Simulation summary

Crystal & Symmetry & Case & Method & Remark & Result \\
\hline
adlayer of acac on Si-terminated NiSi2(111) & - & 1.15 nm² cell, acac: acetylacetonate & RPBE//rev-vdW-DF2 & not checked against measurements; the surface itself rearranges; a forced packing, past saturation & mean formation energy per adsorbate (6.1 per nm², against CH4(g), H2O(g) and H2(g)) 7.79 eV \\
surface reaction CH$_{3}$I_ads → CH$_{3}$_ads + I_ads on RhAl(110), Al/Rh termination & - & - & optB88-vdW//rev-vdW-DF2 & not checked against measurements & reaction energy (each species adsorbed separately) -1.12 eV \\
gas-phase fragmentation of SiH$_{3}$Cl⁺ to H⁺ and neutral SiH$_{2}$Cl & - & - & ωB97M-V//ωB97X-D3(BJ) & not checked against measurements & dissociation energy at 0 K 6.16 eV \\
Cu & Fm-3m & Al-O pair (Al on Cu's site and interstitial O), 108-site supercell, 3.24 Å apart, sharing 3 host neighbours, O beside 6 Cu & PBEsol on rescaled r2SCAN geometries & not checked against measurements & binding energy (positive if they attract) -0.054 eV \\
amorphous In-Ga-Zn-O (In:Ga:Zn = 5:1:3) & - & In atom (bonded to 6 O at 2.16 to 2.28 Å), quenched sample no. 1, free of defects & HSE06 on r2SCAN geometries & such values missed their lab check, which had only other elements; a learned potential made the glass & quadrupole coupling C_Q of ¹¹⁵In -151 MHz \\
4H-SiC (P63mc) with a substitutional P concentration of 3.0×10²¹/cm³ (6.25% of Si lattice sites) & - & periodic supercell, dopant charge state q = 0, k site next to 4 C, undoped r2SCAN cell parameters, site point group 3m, SOC not included & LAK on r2SCAN geometries & not checked against measurements; another form is close in energy, and other methods may prefer it & band velocity relative to the undoped band's (corrected for the array's band folding, at the Fermi surface) 0.99; spectral weight kept by the unfolded band (at the Fermi surface) 84 %; share of the band on P (at the Fermi surface) 18 %; share of the band on the replaced atom before doping (at the Fermi surface) 4.6 % \\
Si (silicon) & - & (Al$_{\mathrm{Si}}$–V$_{\mathrm{Si}}$) defect complex, charge -1, spin 1, about D3d symmetry, nucleus: Si with 4 Si at 2.35 to 2.36 Å, 3.96 Å from the atom with the most spin, mean of 12 alike & r2SCAN on HSE06 geometries & the ground state is unsure & net spin on the atom (in its Voronoi cell) 0.021 electrons \\
Br loss from SiOFBr⁺ to give SiOF⁺ in the gas phase & - & - & ωB97M-V//ωB97X-D3(BJ) & not checked against measurements & dissociation energy at 0 K 2.83 eV \\
InGaZnO$_{4}$ (IGZO) & P2/m & (Sn$_{\mathrm{Ga}}$–V$_{\mathrm{Zn}}$) defect complex, ordered cations, ground-state configuration in each charge state & r²SCAN & not checked against measurements & lowest principal value of the elastic dipole (positive if it expands the crystal) (charge -1, Fermi level at the valence band top) 3.4 eV; middle principal value of the elastic dipole (positive if it expands the crystal) (charge -1, Fermi level at the valence band top) 8.7 eV; highest principal value of the elastic dipole (positive if it expands the crystal) (charge -1, Fermi level at the valence band top) 9.2 eV \\
α-cristobalite SiO$_{2}$(101) with a single-silanol density of 4.9 nm⁻² & - & band of the wag of CH2 bonded to two C (one mode per cell) at the reacting site after the step O-H* + Si(nPr)Cl3 → O-Si(nPr)Cl2* + HCl, 1.6 nm² surface cell & r2SCAN+rVV10 & such values missed their lab check in r2SCAN+rVV10; the product may have lower forms & harmonic wavenumber 1362 cm-1 \\
two-step (AB) thermal ALD of Mo on single-crystal Mo(110), A = Mo(C$_{6}$H$_{6}$)(CO)$_{3}$, B = N$_{2}$O & - & doses: 10 Pa for 2 s then 100 Pa for 10 s, with 5 s purges & a mean-field microkinetic model on rev-vdW-DF2 (worse than guessing on published processes) & this model missed its lab check; the model has no sink for the precursor's carbon, so any that stays limits growth; saturation is unsure, as dense layers rebuild the surface; unlimited, CVD-like growth from an endless supply of gas, with solid C favoured; the precursor alone deposits more if its residues can form a compound & net Mo growth per cycle (400 °C) 71 atoms/nm² \\
gaseous ZrCpMe3 & - & name: (cyclopentadienyl)trimethylzirconium & ωB97M-V without VV10//ωB97X-D3(BJ) & - & dipole moment 1.36 D \\
N out-diffusion at the Al-terminated θ-CuAl$_{2}$(001) surface & - & N overlayer of areal density 9.6 nm⁻² (7 atoms per cell), most weakly held atom rising from its optimal site 2.15 to 4.3 Å beneath the surface to its optimal site no more than 2.15 Å beneath it, remainder left adsorbed & r2SCAN+rVV10 on rescaled rev-vdW-DF2 geometries & not checked against measurements; the layer reconstructs the surface, and other reconstructions may be lower; a whole plane shifted sideways, so it may depend on the slab's size; metastable, as a structure with another adatom moved lies lower; a lower minimum on the inner side makes the barrier from there higher; the saddle leads to a state with another adatom moved & overall barrier (without zero-point energy) 1.24 eV \\
solid-state Al(C$_{4}$H$_{10}$O)Cl$_{3}$ whose C$_{4}$H$_{10}$O unit is written CCOCC in SMILES & - & molecular crystal, space group P21/c, Z = 4 in the primitive cell & rev-vdW-DF2 & - & density 1.449 g/cm³; lattice constant along the unique axis 11.112 Å; lowest optical phonon wavenumber at Γ 28 cm-1 \\
ZrO$_{2}$ (zirconium dioxide) & P4$_{2}$/nmc & Ru$_{\mathrm{Zr}}$, Δμ$_{i}$ = 0 for all elements, relative to the elemental phases & r2SCAN with HSE06 band edges & not checked against measurements & formation energy with Fermi level in mid gap 9.25 eV; most stable charge with Fermi level in mid gap 0.00 e \\
gas-phase dissociative ionization e⁻ + GaMe2(SiH3) → GaMe2⁺ + SiH3 + 2 e⁻ & - & - & ωB97M-V//ωB97X-D3(BJ) & not checked against measurements & thermochemical threshold energy at 0 K 8.85 eV \\